First-principles data

molybdenum film growth reaction MoI4(g) + 4 BH3(g) → Mo(s) + 4 BH2I(g) + 2 H2(g); RPBE//rev-vdW-DF2 (remark: this method missed its lab check, putting depositions too far uphill); reaction energy (electronic): -1.52 eV; reaction free energy at 200 °C with each gas at 1 bar: -2.18 eV; reaction free energy at 300 °C with each gas at 1 bar: -2.29 eV; reaction free energy at 400 °C with each gas at 1 bar: -2.41 eV
the reaction Co(Me-amd)2(g) + 7 CH3CH2OH(g) → Co(s) + 7 CH3CHO(g) + 2 N2(g) + 8 CH4(g), Me-amd: N,N'-dimethylacetamidinate; RPBE//rev-vdW-DF2 (remark: this method missed its lab check, putting depositions too far uphill); reaction energy (electronic): -3.61 eV; reaction free energy at 200 °C with each gas at 1 bar: -10.86 eV; reaction free energy at 300 °C with each gas at 1 bar: -12.12 eV; reaction free energy at 400 °C with each gas at 1 bar: -13.37 eV
reaction Ni(Me-amd)2(g) + 2 Al(CH3)3(g) → Ni(s) + 2 Al(Me-amd)(CH3)2(g) + C2H6(g), Me-amd: N,N'-dimethylacetamidinate; RPBE//rev-vdW-DF2 (remark: this method missed its lab check, putting depositions too far uphill); reaction energy (electronic): -4.20 eV; reaction free energy at 200 °C with each gas at 1 bar: -3.79 eV; reaction free energy at 300 °C with each gas at 1 bar: -3.73 eV; reaction free energy at 400 °C with each gas at 1 bar: -3.67 eV
reaction Ru(dmbd)(CO)3(g) + 2 HCHO(g) → Ru(s) + 3 C2H2(g) + 5 CO(g) + 4 H2(g), dmbd: 2,3-dimethylbutadiene; RPBE//rev-vdW-DF2 (remark: this method missed its lab check, putting depositions too far uphill); reaction energy (electronic): 10.27 eV; reaction free energy at 200 °C with each gas at 1 bar: 2.99 eV; reaction free energy at 300 °C with each gas at 1 bar: 1.73 eV; reaction free energy at 400 °C with each gas at 1 bar: 0.46 eV
the reaction WF6(g) + 2 (CH3)2NNH2(g) → W(s) + 2 CH3NCH2(g) + N2(g) + 6 HF(g); r²SCAN+rVV10//rev-vdW-DF2 (remark: this method missed its lab check, putting depositions too far uphill); reaction energy (electronic): 4.40 eV; reaction free energy at 200 °C with each gas at 1 bar: -0.28 eV; reaction free energy at 300 °C with each gas at 1 bar: -1.16 eV; reaction free energy at 400 °C with each gas at 1 bar: -2.05 eV
platinum film growth reaction Pt(PF3)4(g) + 4 O3(g) → Pt(s) + 4 POF3(g) + 4 O2(g); r²SCAN+rVV10//rev-vdW-DF2 (remark: this method missed its lab check, putting depositions too far uphill); reaction energy (electronic): -17.22 eV; reaction free energy at 200 °C with each gas at 1 bar: -19.11 eV; reaction free energy at 300 °C with each gas at 1 bar: -19.50 eV; reaction free energy at 400 °C with each gas at 1 bar: -19.88 eV
reaction 4 TiCpCl3(g) + 2 SiH4(g) → TiSi2(s) + 3 TiCl4(g) + 26/3 C2H2(g) + 8/3 CH4(g); optB88-vdW//rev-vdW-DF2 (remark: this method missed its lab check, putting depositions too far uphill); reaction energy (electronic): 17.92 eV; reaction free energy at 200 °C with each gas at 1 bar: 11.06 eV; reaction free energy at 300 °C with each gas at 1 bar: 9.72 eV; reaction free energy at 400 °C with each gas at 1 bar: 8.38 eV
5 Ti(CH3)Cl3 + 3 SiCl4 + 16 H2 → Ti5Si3 + 5 CH4 + 27 HCl (Ti5Si3 solid, all other species gaseous); optB88-vdW//rev-vdW-DF2 (remark: this method missed its lab check, putting depositions too far uphill); reaction energy (electronic): 19.35 eV; reaction free energy at 200 °C with each gas at 1 bar: 14.75 eV; reaction free energy at 300 °C with each gas at 1 bar: 13.67 eV; reaction free energy at 400 °C with each gas at 1 bar: 12.63 eV